First-principles data

We ran HISS on an O vacancy with added H near the interface of amorphous HfO2 on amorphous In3GaZn2O8 (0.1 Å into the amorphous HfO2 from interface 1) (remark: one site in one model; shallow levels aren't counted; the passivant doesn't stay bonded at the defect; includes a wider rearrangement of the stack) and found that its lowest-formation-energy charge state across the whole amorphous In₃GaZn₂O₈ band gap is 3 e.